compound & case & method & remark & A_iso(1H) of the atom with the highest spin population, q = 0 [MHz] \\
\hline
interstitial H near the interface of SiO2 on the polar faces of 4H-SiC (model 3) & 5.0 Å into the 4H-SiC from interface 1, the Si face, (0001), of 4H-SiC against SiO2, bonded to 1 C + 1 Si at charge +1, bonded to 4 Si at charge -1 & DFT-HSE06 & one site in one model; this method missed its lab check & 1070.3 \\